According to DFT-r2SCAN, BiAlNi2Ti2 (I-42d, no. 122) has a dNN(Ti–Ni) of 2.42 Å, a dNN(Ni–Al) of 2.48 Å and a dNN(Ni–Bi) of 2.61 Å.

At the DFT-r2SCAN level, SnAl4Au3Ca2 (P-4m2, no. 115) shows a zz component of the Ca electric-field-gradient tensor in its principal axis system of 1.65 ×10²¹ V/m², a ηQ(Ca) of 0.27, a modulus of the calcium nuclear quadrupole coupling e²Qq/h of 1.62 MHz, a highest-frequency Ca NQR line of 0.346 MHz, a zz component of the Sn electric-field-gradient tensor in its principal axis system of -16.2 ×10²¹ V/m² and a ηQ(Sn) of 0.00.

According to r2SCAN+rVV10, Ba3ThS7 (Imm2) has a nearest-neighbour S–S distance of 2.10 Å, a dNN(Th–S) of 2.82 Å and a dNN(Ba–S) of 3.16 Å.

At the r2SCAN shifted to the HSE06 gap level, LiK2BS3 (C2, no. 5) shows a principal refractive index at 589 nm (44° from a) of 1.79, a refractive index for 589 nm light polarised parallel to the b-axis of 1.97 and an index of refraction at 589 nm for light polarized 29° from the c-axis of 1.99.

According to DFT-r2SCAN, MgV2Rh9 (P4/mmm) has an elastic stiffness C11 of 366 GPa, an elastic stiffness C12 of 183 GPa, an elastic stiffness C13 of 177 GPa, an elastic stiffness C33 of 350 GPa, an elastic stiffness C44 of 154 GPa and an elastic stiffness C66 of 182 GPa.

At the DFT-r2SCAN level, IrNiHfMg (F-43m, no. 216) shows a Hf 5d electron count per atom (filled states) of 3.2, an occupied Hf 5d band center relative to the Fermi level of -3.06 eV, a Ni 3d electron count per atom (filled states) of 8.9, an occupied Ni 3d band center relative to the Fermi level of -1.97 eV, an Ir 5d electron count per atom (filled states) of 8.2 and an occupied Ir 5d band center relative to the Fermi level of -3.15 eV.

At the DFT-r2SCAN level, CoNi2Cu (R-3m) shows a ρλ product along the least favorable axis of 9.81 ×10⁻¹⁶ Ω m² and a spin polarization of the current of 40 %.

According to DFT-r2SCAN, Au2Pd8Te (Immm, no. 71) has a D(EF) with spin-orbit interaction of 0.46 per eV per atom.

At the DFT-r2SCAN level, CuPd9Ta2 (P4/mmm, no. 123) shows a D(EF) with spin-orbit interaction of 0.25 per eV per atom.

At the DFT-r2SCAN level, Sn3GaSc2 (I41/amd, no. 141) shows a modulus of the gallium nuclear quadrupole coupling e²Qq/h of 1.17 MHz and a highest-frequency Ga NQR line of 0.587 MHz.

According to DFT-r2SCAN, Pd4RuTi5 (P4/mmm, no. 123) has a mean ε2 over 800–2500 nm (interband only, no Drude term) of 47.

At the DFT-r2SCAN level, Ru2MoV3 (P4/mmm, no. 123) shows a net magnetization of 0.11 Bohr magnetons per atom.

According to DFT-r2SCAN, SnZnSm (P63/mmc, no. 194) has a dNN(Zn–Sn) of 2.69 Å, a dNN(Sm–Zn) of 3.00 Å and a dNN(Sm–Sn) of 3.22 Å.

According to DFT-r2SCAN, PbPuB2O6 (R-3, no. 148) has a hole effective mass mh* in the (001) plane of 6.0 m_e and a hole effective mass along [001] of 10 m_e.

According to DFT-r2SCAN, SnInTi4N2 (P-6m2, no. 187) has a mean Ti Bader volume of 10.2 Å3, a mean In Bader volume of 24.8 Å3, a mean Sn Bader volume of 24.7 Å3 and a mean N Bader volume of 12.0 Å3.

At the DFT-r2SCAN level, ordered Zr0.125Ti0.875N (Fm-3m, no. 225) shows a reflectivity for light of wavelength 450 nm of 18 %, a reflectivity for light of wavelength 550 nm of 73 %, a reflectivity for light of wavelength 633 nm of 87 % and a reflectivity for light of wavelength 650 nm of 88 %.

At the r2SCAN+U level, VNb4MgO12 (P1, no. 1) shows a Pugh ratio (K/G) of 1.80, a longitudinal sound velocity of 6.25 km/s, a transverse acoustic velocity of 3.53 km/s, a mean sound velocity vm of 3.92 km/s, a Debye temperature of 509 K and a minimum phonon thermal conductivity of 1.4 W/(m K).

At the DFT-r2SCAN level, PdRhSrAs2 (I-4m2, no. 119) shows a plasma frequency of 3.95 eV, a r.m.s. Fermi speed of 4.22 ×10⁵ m/s, a figure of merit ρ0λ of 14.9 ×10⁻¹⁶ Ω m², an ωp,min of 3.75 eV, a highest plasma frequency ωp in any direction of 4.33 eV and a resistivity–mean free path product along the best axis of 14.3 ×10⁻¹⁶ Ω m².

According to r2SCAN+rVV10, C9H11BrN2O3 (P-1, no. 2) has an electron effective mass at 10° from [11−1] of 6.5 m_e and an electron effective mass at 6° from [111] of 14 m_e.

According to DFT-r2SCAN, ReTl2KBr8 (P2/m, no. 10) has an energy width of the spin-wave spectrum of 128 meV.

At the DFT-r2SCAN level, Cu2Ni5V (I4/mmm, no. 139) shows a nearest-neighbour Ni–Ni distance of 2.45 Å, a dNN(V–Ni) of 2.45 Å and a dNN(Ni–Cu) of 2.49 Å.

At the r2SCAN shifted to the HSE06 gap level, BTO (Amm2, no. 38) shows a refractive index na at 589 nm of 2.31, a refractive index for 589 nm light polarised parallel to the b-axis of 2.31 and a nc(589 nm) of 2.23. Experimentally, BaTiO3 (Amm2) has a refractive index of 2.395 (orthorhombic, at 589 nm, least principal value).

According to DFT-r2SCAN, V4TaHf (F-43m, no. 216) has a slope of ln(magnetic moment) vs. ln(volume) of 8.22 and a K of 152 GPa.

According to DFT-r2SCAN, Zn2NiHf (Cmcm, no. 63) has a nearest-neighbour Zn–Zn distance of 2.37 Å, a dNN(Ni–Zn) of 2.39 Å and a dNN(Hf–Ni) of 2.70 Å.